Calculated properties

Q: What does r2SCAN give for Br substituting for Te in La2BiTe (R-3m) (1 in 7)?
A: The lattice parameter a is 4.647 Å, the cell length c is 22.70 Å, the avg. dopant–NN distance (6 neighbors) is 3.335 Å and the change in cell volume per atom is -0.713 %.

Task: estimate the r2SCAN result for Mo3Ge4Si2 (C2/m).
Answer: lattice parameter a 8.701 Å, b lattice parameter 3.278 Å and cell length c 9.863 Å

Task: estimate the r2SCAN result for nickel substituting for titanium (Ni(Ti)) in LT-TiPtGe (1 out of 8).
Answer: lattice parameter a 5.940 Å, avg. dopant–NN distance (4 neighbors) 2.562 Å and change in cell volume per atom -0.489 %

Task: estimate the r2SCAN result for Sr2Mg6Sn3 (P-62m).
Answer: lattice parameter a 8.681 Å, cell length c 4.754 Å, D_calc 3.624 g/cm^3, mean nearest-neighbour (NN) spacing 2.999 Å and smallest interatomic separation 2.842 Å

Q: What does r2SCAN give for GaAlSb2 (I-42d)?
A: The lattice parameter a is 6.162 Å and the cell length c is 12.29 Å.

Q: What does r2SCAN give for CaAg8Zn4 (C2/m)?
A: The lattice parameter a is 10.67 Å, the b lattice parameter is 9.319 Å and the cell length c is 5.203 Å.

Q: What does r2SCAN give for Pb7S5SeTe (Imm2)?
A: The lattice parameter a is 4.294 Å, the b lattice parameter is 6.112 Å and the cell length c is 30.27 Å.

Experiment gives LaTl (Pm-3m) a = 3.922 Å (CsCl type, 298 K).
Task: estimate the r2SCAN result for B2 LaTl.
Answer: lattice parameter a 3.978 Å